Computed values

Within B3LYP-D4/C-PCM, Si-O bond breaking by H2O, with assistance from H3PO4, in the water-solvated Si(OSiH3)2(OH)-OH cluster model of SiO2 (3 extra explicit H2O, [etchant] = 1 M, associative pathway) (remark: this method missed its lab check) is found to have an increase in Gibbs energy at 25 °C across the pair of points setting the barrier in ωB97M-V of 80.3 kJ/mol.
Within B3LYP-D4/C-PCM, the aqueous cleavage of the Sc-O bond of Sc(OH)2(H2O)-OSc(OH)2(H2O) (a cluster model of Sc2O3) by H2O2 (keeping its O-O bond) (3 further explicit waters, etchant at 1 mol/L, a path on which the metal first binds the new group) (remark: this method missed its lab check; the metal has fewer neighbors than in many solids, so may react far more easily than its film; the metal may hold too few waters; ωB97M-V's barriers on metals are below measured ones; forms with a further bridge, which can be much lower, were left out) is found to have an increase in Gibbs energy at 25 °C across the pair of points setting the barrier in ωB97M-V of 44.9 kJ/mol.
Within B3LYP-D4/C-PCM, Ge–Si bond cleavage in GeH2(SiH3)-SiH3 (a cluster model of SiGe) by HF2⁻ in aqueous solution (direct mechanism with no adduct intermediate, 4 additional explicit waters, etchant concentration 1 mol/L) (remark: this method missed its lab check; ωB97M-V's barriers for Ge and SiGe are far above those from measured etch rates) is found to have an increase in Gibbs energy at 25 °C across the pair of points setting the barrier in ωB97M-V of 165.7 kJ/mol.
Within B3LYP-D4/C-PCM, scission of the Hf–O linkage in Hf(OH)3–OY(OH)2(H2O) (cluster representing doped or mixed HfO2) by H2O2 in water, with no O–O cleavage of the etchant (3 additional explicit H₂O, etchant at 1 mol L⁻¹, path starting with binding of the new group at the metal center) (remark: this method missed its lab check; the metal has fewer neighbors than in many solids, so may react far more easily than its film; the metal may hold too few waters; ωB97M-V's barriers on metals are below measured ones; forms with a further bridge, which can be much lower, were left out) is found to have an increase in Gibbs energy at 25 °C across the pair of points setting the barrier in ωB97M-V of 63.8 kJ/mol.
Si–Ge bond cleavage in SiF3-Ge(GeH3)3 (a cluster model of SiGe) by HF2⁻ in aqueous solution (3 extra explicit H2O, [etchant] = 1 M, associative pathway) was studied in B3LYP-D4/C-PCM (remark: this method missed its lab check; rough, as its top isn't a saddle; ωB97M-V's barriers for Ge and SiGe are far above those from measured etch rates), where its increase in Gibbs energy at 25 °C across the pair of points setting the barrier in ωB97M-V equals 39.7 kJ/mol.
aqueous-phase scission of the aluminum–nitrogen bond in AlF2(H2O)-NHAl(OH)2(H2O) (a molecular model for AlN) by the F⁻ ion (3 additional explicit H₂O, etchant at 1 mol L⁻¹, path starting with binding of the new group at the metal center) was studied in B3LYP-D4/C-PCM (remark: this method missed its lab check; the metal has fewer neighbors than in many solids, so may react far more easily than its film; the metal may hold too few waters; ωB97M-V's barriers on metals are below measured ones; forms with a further bridge, which can be much lower, were left out), where its increase in Gibbs energy at 25 °C across the pair of points setting the barrier in ωB97M-V equals 40.8 kJ/mol.
the aqueous cleavage of the Si-C bond of Si(OH)3-CH3 (a cluster model of a low-k organosilicate) by acid hydrolysis with H3O⁺ (no further explicit waters, etchant at 1 mol/L, direct path with no adduct) was studied in B3LYP-D4/C-PCM (remark: this method missed its lab check; a structure keeps a stray imaginary mode; with so few waters the barrier may be far off), where its increase in Gibbs energy at 25 °C across the pair of points setting the barrier in ωB97M-V equals 135.9 kJ/mol.
Within B3LYP-D4/C-PCM, the aqueous cleavage of the In-As bond of In(OH)2(H2O)-AsH2 (a cluster model of InAs) by OH⁻ (no further explicit waters, etchant at 1 mol/L, hydrolysis) (remark: this method missed its lab check; the metal has fewer neighbors than in many solids, so may react far more easily than its film; the metal may hold too few waters; with so few waters the barrier may be far off; ωB97M-V's barriers on metals are below measured ones) is found to have an increase in Gibbs energy at 25 °C across the pair of points setting the barrier in ωB97M-V of 126.0 kJ/mol.
Within B3LYP-D4/C-PCM, the aqueous cleavage of the Si-C bond of SiF3-CF3 (a cluster model of a low-k film, as made or after a plasma) by F⁻ (3 further explicit waters, etchant at 1 mol/L, associative path) (remark: this method missed its lab check) is found to have an increase in Gibbs energy at 25 °C across the pair of points setting the barrier in ωB97M-V of 121.9 kJ/mol.
the aqueous cleavage of the Si-O bond of Si(OH)2-O in the ring Si(OH)2O(SiH2O)3 (a cluster model of SiO2) by HO2⁻ (keeping its O-O bond) (3 extra explicit H2O, [etchant] = 1 M, associative pathway) was studied in B3LYP-D4/C-PCM (remark: this method missed its lab check), where its increase in Gibbs energy at 25 °C across the pair of points setting the barrier in ωB97M-V equals 75.3 kJ/mol.
Within B3LYP-D4/C-PCM, splitting of Si(CH3)(OH)2–OSiH3 (a cluster mimicking low-k organosilica) at the Si–O bond by H3PO4 under aqueous conditions (6 extra explicit H2O, [etchant] = 1 M, associative pathway) (remark: this method missed its lab check) is found to have an increase in Gibbs energy at 25 °C across the pair of points setting the barrier in ωB97M-V of 75.2 kJ/mol.
the aqueous cleavage of the Hf-O bond of Hf(OSiH3)2(OH)-OSiH3 (a cluster model of a silicate of Hf) by H2O2 (keeping its O-O bond) (3 further explicit waters, etchant at 1 mol/L, a path on which the metal first binds the new group) was studied in B3LYP-D4/C-PCM (remark: this method missed its lab check; the metal has fewer neighbors than in many solids, so may react far more easily than its film; the metal may hold too few waters; ωB97M-V's barriers on metals are below measured ones; forms with a further bridge, which can be much lower, were left out), where its increase in Gibbs energy at 25 °C across the pair of points setting the barrier in ωB97M-V equals 46.8 kJ/mol.
the aqueous cleavage of the Si-C bond of Si(CH3)(OH)2-CH3 (a cluster model of a low-k organosilicate) by water (3 further explicit waters, in pure water, dissociative path) was studied in B3LYP-D4/C-PCM (remark: this method missed its lab check), where its increase in Gibbs energy at 25 °C across the pair of points setting the barrier in ωB97M-V equals 192.8 kJ/mol.
Within B3LYP-D4/C-PCM, aqueous acid (H3O⁺) hydrolysis of the Si-H bond in SiH(GeH3)2-H as a cluster model of SiGe (direct mechanism with no adduct intermediate, 3 additional explicit waters, etchant concentration 1 mol/L) (remark: this method missed its lab check; probably too high, as the hydronium must stay beside the bond) is found to have an increase in Gibbs energy at 25 °C across the pair of points setting the barrier in ωB97M-V of 143.1 kJ/mol.
Within B3LYP-D4/C-PCM, Si–O bond cleavage in SiF3-OSiF3 (a cluster model of SiO2) by HF2⁻ in aqueous solution (3 extra explicit H2O, [etchant] = 1 M, associative pathway) (remark: this method missed its lab check; rough, as its top isn't a saddle) is found to have an increase in Gibbs energy at 25 °C across the pair of points setting the barrier in ωB97M-V of 22.6 kJ/mol.
Sn–O bond cleavage in the tin silicate cluster model SnF3–OSi(OH)3 by HF with H3O⁺ in aqueous solution (explicit solvation by 3 extra waters, 1 molar etchant in preassociated form, bond from metal to entering group formed first) was studied in B3LYP-D4/C-PCM (remark: this method missed its lab check; the metal has fewer neighbors than in many solids, so may react far more easily than its film; the metal may hold too few waters; ωB97M-V's barriers on metals are below measured ones; forms with a further bridge, which can be much lower, were left out), where its increase in Gibbs energy at 25 °C across the pair of points setting the barrier in ωB97M-V equals 50.3 kJ/mol.